When P substituting for O in IrO2 (space group P42/mnm) (1 in 16) is calculated with GGA-PBE, the electronic density of states near the Fermi level (within about 0.4 eV) is 0.456 states/eV per atom.

When an atomically thin sheet of PtS₂ (space group P-3m1) (4-layer) is calculated with rev-vdW-DF2, the electron band mass is 0.38 m0.

When the neutral oxygen vacancy (next to 2 Nb) in CsNbWO₆ (space group Imma) (36-atom supercell) is calculated with GGA-PBEsol, the mean outward relaxation of the nearest neighbours around the defect is 0.148 angstrom and the maximum host-atom displacement is 0.227 angstrom.

We ran non-SCC DFTB (tight binding) on the rutile-type SiO₂(110) surface (5.9 Å thin film) and found that its surface energy is 0.62 J m⁻². When SiO2 (phase not stated) is measured, the mean surface energy is 0.287 J/m² (surface free energy in vacuo).

We ran rigid-ion Morse (force field) on Sn6SiGeO16 (space group Immm) and found that its atomic volume is 11.1 Å3/atom.

We ran vdW-DF-cx on the WMoGeSi₃(010) surface (space group Amm2) (9.1 Å thin film) (remark: doubtful: it includes the strain energy of another functional's geometry) and found that its surface energy is 2.49 J m⁻².

When a tin substitutional in gray antimony (Sb) (substituted fraction x = 1/32) is calculated with r²SCAN (remark: doubtful), the electronic density of states near the Fermi level (within about 0.4 eV) is 0.154 states/eV per atom.

We ran GGA-PBE on the InGa₂Sb₃(100) surface (space group Imm2) (8.8 Å thin film) and found that its CBM depth below vacuum is 3.69 eV.